Calculated properties

* monoclinic Zn11IrLa (space group C2/m, monoclinic): r2SCAN ε′(633 nm) -6.1, imaginary permittivity ε″ at 633 nm 21
* hexagonal RuNbGe (space group P-62m, hexagonal): r2SCAN ε′(633 nm) 12, imaginary permittivity ε″ at 633 nm 33
* monoclinic SrBa2Ge2 (space group C2/c, monoclinic): r2SCAN ε′(633 nm) 10, imaginary permittivity ε″ at 633 nm 12
* orthorhombic AlNi4Ce (space group Cmmm, orthorhombic): r2SCAN ε′(633 nm) -7.3, imaginary permittivity ε″ at 633 nm 21
* tetragonal HfSc2Ge2 (space group P4/mbm, tetragonal): r2SCAN ε′(633 nm) 8.0, imaginary permittivity ε″ at 633 nm 15
* cubic GaRhMnNb (space group F-43m, cubic): r2SCAN ε′(633 nm) 12, imaginary permittivity ε″ at 633 nm 30
* Cu8Au4In (space group Pmm2): r2SCAN ε′(633 nm) -12, imaginary permittivity ε″ at 633 nm 14
* tetragonal Cu4PdSr2Ge3 (space group P-4m2, tetragonal): r2SCAN ε′(633 nm) -5.7, imaginary permittivity ε″ at 633 nm 12
* CaAuSb (space group P63mc): r2SCAN ε′(633 nm) 30, imaginary permittivity ε″ at 633 nm 26
* tetragonal GaIn2Sr (space group P4/nmm, tetragonal): r2SCAN ε′(633 nm) -5.2, imaginary permittivity ε″ at 633 nm 34
* orthorhombic Zn5AgY2 (space group Cmcm, orthorhombic): r2SCAN ε′(633 nm) -11, imaginary permittivity ε″ at 633 nm 12
* SmOs2B2 (space group Fddd): r2SCAN ε′(633 nm) 6.3, imaginary permittivity ε″ at 633 nm 25